- SiH2OC(CH3)(CHC(CH3)(O))(ads) → SiHOC(CH3)(CHC(CH3)(O))(ads) + H(ads) on CoSi2(111) (Si-terminated): harmonic transition-state theory on rev-vdW-DF2 (remark: this method missed its lab check on barriers; no saddle, as the path falls straight to the products) log10 of the rate constant of the forward reaction in s⁻¹ at 200 °C 12.5, log10 of the rate constant of the forward reaction in s⁻¹ at 300 °C 12.6, log10 of the rate constant of the forward reaction in s⁻¹ at 400 °C 12.7, base-10 logarithm of the per-site reverse rate constant in s⁻¹ at 300 °C and unit coverages 9.3
- CH3N(C)CH2* dissociation to CH3N(C)CH* + H* at the (0001) surface of cobalt: harmonic transition-state theory on rev-vdW-DF2 (remark: this method missed its lab check on barriers) log10 of the rate constant of the forward reaction in s⁻¹ at 200 °C 9.6, log10 of the rate constant of the forward reaction in s⁻¹ at 300 °C 10.3, log10 of the rate constant of the forward reaction in s⁻¹ at 400 °C 10.8, base-10 logarithm of the per-site reverse rate constant in s⁻¹ at 300 °C and unit coverages 8.8
- CH2CC* dissociation to CHCC* + H* at the (111) surface of copper: harmonic transition-state theory on RPBE//rev-vdW-DF2 log10 of the rate constant of the forward reaction in s⁻¹ at 200 °C -1.9, log10 of the rate constant of the forward reaction in s⁻¹ at 300 °C 0.7, log10 of the rate constant of the forward reaction in s⁻¹ at 400 °C 2.6, base-10 logarithm of the per-site reverse rate constant in s⁻¹ at 300 °C and unit coverages 7.5
- surface step SiHOC(CH3)(CHC(CH3)(O))* → SiOC(CH3)(CHC(CH3)(O))* + H* on the Rh(211) surface: harmonic transition-state theory on r2SCAN+rVV10//rev-vdW-DF2 (remark: the same calculation in rev-vdW-DF2 missed its lab check on barriers; a bond is so stretched that an adsorbate may be little more than its pieces; the slab's lower magnetic state isn't used) log10 of the rate constant of the forward reaction in s⁻¹ at 200 °C 12.8, log10 of the rate constant of the forward reaction in s⁻¹ at 300 °C 12.8, log10 of the rate constant of the forward reaction in s⁻¹ at 400 °C 12.8
- reaction Ru(C2H5)Cp(CO)* → Ru(C2H5)(CO)* + (Cp)* on Ru(10-15): harmonic transition-state theory on rev-vdW-DF2 (remark: this method missed its lab check on barriers; the barrier may be too low, as DFT didn't follow the whole path; the barrier may be far too high, as the path may not begin at the reactant's lowest pose) log10 of the rate constant of the forward reaction in s⁻¹ at 200 °C 7.9, log10 of the rate constant of the forward reaction in s⁻¹ at 300 °C 8.8, log10 of the rate constant of the forward reaction in s⁻¹ at 400 °C 9.4, base-10 logarithm of the per-site reverse rate constant in s⁻¹ at 300 °C and unit coverages 5.2
- elementary step BBB* + * → B2* + B* on RuAl(100) with Al termination: harmonic transition-state theory on optB88-vdW//rev-vdW-DF2 (remark: the same calculation in rev-vdW-DF2 missed its lab check on barriers; the saddle has no imaginary mode on a rigid slab) log10 of the rate constant of the forward reaction in s⁻¹ at 200 °C -7.3, log10 of the rate constant of the forward reaction in s⁻¹ at 300 °C -3.8, log10 of the rate constant of the forward reaction in s⁻¹ at 400 °C -1.3, base-10 logarithm of the per-site reverse rate constant in s⁻¹ at 300 °C and unit coverages 12.4
- reaction AlH3(N(CH3)3)* → AlH3* + N(CH3)3* on Al/Sc-terminated Al3Sc(111) precovered with 10.3 Sc per nm², simulation cell of 1.16 nm² in the surface plane: harmonic transition-state theory on optB88-vdW//rev-vdW-DF2 (remark: the same calculation in rev-vdW-DF2 missed its lab check on clean surfaces' barriers; it may split as it lands; may be too fast, as any rise to the separated fragments isn't counted; further bonds break past the saddle) log10 of the rate constant of the forward reaction in s⁻¹ at 200 °C 8.8, log10 of the rate constant of the forward reaction in s⁻¹ at 300 °C 9.7, log10 of the rate constant of the forward reaction in s⁻¹ at 400 °C 10.4
- dissociation of adsorbed COOH into adsorbed CO and OH on the Al-terminated Al3Ta(110) surface: harmonic transition-state theory on RPBE//rev-vdW-DF2 log10 of the rate constant of the forward reaction in s⁻¹ at 200 °C 3.6, log10 of the rate constant of the forward reaction in s⁻¹ at 300 °C 5.2, log10 of the rate constant of the forward reaction in s⁻¹ at 400 °C 6.3, base-10 logarithm of the per-site reverse rate constant in s⁻¹ at 300 °C and unit coverages -2.0
- dissociation of adsorbed Al(CH3)ClF into adsorbed Al(CH3)Cl and F on the Al/Rh-terminated RhAl(110) surface: harmonic transition-state theory on r2SCAN+rVV10//rev-vdW-DF2 (remark: the same calculation in rev-vdW-DF2 missed its lab check on barriers) log10 of the rate constant of the forward reaction in s⁻¹ at 200 °C 4.2, log10 of the rate constant of the forward reaction in s⁻¹ at 300 °C 5.8, log10 of the rate constant of the forward reaction in s⁻¹ at 400 °C 7.0, base-10 logarithm of the per-site reverse rate constant in s⁻¹ at 300 °C and unit coverages 11.5, reactive sticking coefficient at 300 °C (log10) 0.0
- the reaction CH3CH(CH3)CH(CH3)CH3* → CH3CH(CH3)C(CH3)CH3* + H* on Ru/Si-terminated CsCl-type RuSi(110): harmonic transition-state theory on RPBE//rev-vdW-DF2 (remark: the barrier may be too low, as DFT didn't follow the whole path; the reactant is unbound in this method, so this means little) log10 of the rate constant of the forward reaction in s⁻¹ at 200 °C -6.4, log10 of the rate constant of the forward reaction in s⁻¹ at 300 °C -3.2, log10 of the rate constant of the forward reaction in s⁻¹ at 400 °C -0.9
- the reaction Al(CH3CH(CH2)CH3)Br2* → AlBr2* + CH3CH(CH2)CH3* on Al-terminated γ-TiAl(110): harmonic transition-state theory on RPBE//rev-vdW-DF2 (remark: the saddle has no imaginary mode on a rigid slab) log10 of the rate constant of the forward reaction in s⁻¹ at 200 °C 8.5, log10 of the rate constant of the forward reaction in s⁻¹ at 300 °C 9.1, log10 of the rate constant of the forward reaction in s⁻¹ at 400 °C 9.6, base-10 logarithm of the per-site reverse rate constant in s⁻¹ at 300 °C and unit coverages 9.1, reactive sticking coefficient at 300 °C (log10) -2.2
- the reaction IrCp(CO)2* + H* → Ir(CO)2* + CpH* on Al/Ir-terminated IrAl(110): harmonic transition-state theory on rev-vdW-DF2 (remark: this method missed its lab check on barriers; a much lower path may exist; DFT didn't follow the whole path) base-10 logarithm of the per-site forward rate constant in s⁻¹ at 200 °C and unit coverages -6.2, base-10 logarithm of the per-site forward rate constant in s⁻¹ at 300 °C and unit coverages -2.8, base-10 logarithm of the per-site forward rate constant in s⁻¹ at 400 °C and unit coverages -0.4, base-10 logarithm of the per-site reverse rate constant in s⁻¹ at 300 °C and unit coverages -4.2
- reaction Mo(N(CH3)2)* → Mo(CH3NCH2)* + H* on Si-terminated Mo5Si3(110): harmonic transition-state theory on r2SCAN+rVV10//rev-vdW-DF2 (remark: the same calculation in rev-vdW-DF2 missed its lab check on barriers; the barrier may be too low, as DFT didn't follow the whole path) log10 of the rate constant of the forward reaction in s⁻¹ at 200 °C 4.8, log10 of the rate constant of the forward reaction in s⁻¹ at 300 °C 6.2, log10 of the rate constant of the forward reaction in s⁻¹ at 400 °C 7.2, base-10 logarithm of the per-site reverse rate constant in s⁻¹ at 300 °C and unit coverages 7.9
- CH3OH* + Br* → CH3O* + HBr* step on the (110) surface of Mo: harmonic transition-state theory on rev-vdW-DF2 (remark: this method missed its lab check on barriers) base-10 logarithm of the per-site forward rate constant in s⁻¹ at 200 °C and unit coverages 0.1, base-10 logarithm of the per-site forward rate constant in s⁻¹ at 300 °C and unit coverages 2.3, base-10 logarithm of the per-site forward rate constant in s⁻¹ at 400 °C and unit coverages 3.8, base-10 logarithm of the per-site reverse rate constant in s⁻¹ at 300 °C and unit coverages 10.0
- cyclo[CH2CH2CHCHCH]* → CpH* + H* on Pt(111): harmonic transition-state theory on r2SCAN+rVV10//rev-vdW-DF2 (remark: the same calculation in rev-vdW-DF2 missed its lab check on barriers) log10 of the rate constant of the forward reaction in s⁻¹ at 200 °C 7.3, log10 of the rate constant of the forward reaction in s⁻¹ at 300 °C 8.3, log10 of the rate constant of the forward reaction in s⁻¹ at 400 °C 9.0, base-10 logarithm of the per-site reverse rate constant in s⁻¹ at 300 °C and unit coverages 4.1
- surface reaction Ni(CH2CHCH2)2* → Ni(CH2CHCH2)(CH2CHCH)* + H* on the Ni-terminated δ-Ni2Si(100) surface (axes b < a < c): harmonic transition-state theory on optB88-vdW//rev-vdW-DF2 (remark: the same calculation in rev-vdW-DF2 missed its lab check on barriers) log10 of the rate constant of the forward reaction in s⁻¹ at 200 °C 7.6, log10 of the rate constant of the forward reaction in s⁻¹ at 300 °C 8.6, log10 of the rate constant of the forward reaction in s⁻¹ at 400 °C 9.3, base-10 logarithm of the per-site reverse rate constant in s⁻¹ at 300 °C and unit coverages 8.7, reactive sticking coefficient at 300 °C (log10) 0.0